Task: estimate the HISS result for Cs2HfI6 (Fm-3m).
Answer: calculated band gap 3.52 eV

Q: What does HISS give for Ga1 In1 Pd2 (P4/mmm)?
A: The calculated band gap is 0.00 eV.

Task: estimate the hybrid DFT (HSE06) result for Y3GaN (Pm-3m) (+1.6% uniaxial strain along [001], other dimensions held).
Answer: calculated band gap 0.00 eV

Task: estimate the hybrid DFT (HSE06) result for SrSnS2 (R-3m) (on the lattice of SrPbS2).
Answer: calculated band gap 1.95 eV

Q: What does DFT-LDA give for Al4 S3 Se1 (Cm) (in the Ga$_4$SeS$_3$ lattice)?
A: The calculated band gap is 0.88 eV.

Q: What does r²SCAN+rVV10 give for As1 In5 Sb4 (I$\bar{4}$) (remark: doubtful: so small a gap may close between the k-points)?
A: The calculated band gap is 0.08 eV.

Q: What does hybrid DFT (HSE06) give for At1 Ba4 Cl3 H4 (I4mm)?
A: The calculated band gap is 4.32 eV.

Task: estimate the DFT (PBEsol) result for SrMg2Ti2O7 (Imm2) (at 12 GPa).
Answer: calculated band gap 2.09 eV